Crystal & Symmetry & Method & Calculated band gap [eV] \\
\hline
Au3IrSb4P8F48 & P-1, no. 2 & HSE06+D3 & 2.55 \\
KTi6O12 & C2/m & r²SCAN & 0.00 \\
LaV2CP2 & P4/mmm, no. 123 & r²SCAN & 0.00 \\
CsK5Mg6F18 & P4/mmm, no. 123 & HSE06 & 9.27 \\
SrHfP2 & R-3m, no. 166 & HSE06 & 0.00 \\
CdBe3Se4 & Pmn2_1, no. 31 & HSE06 & 3.59 \\
CuBeP & F-43m, no. 216 & HSEsol & 1.37 \\
Ba2LuGaSe5 & Cmc21 & HSE06 & 2.01 \\